Compound, Symmetry, System, Functional, Computed smallest direct gap [eV]
CdCu2SiSe3Te, Cm, -, DFT-PBEsol, 0.301
MgBa2AsSb (100) surface, Cmc21, t_film = 9.5 Å, hybrid DFT (HSE06), 1.216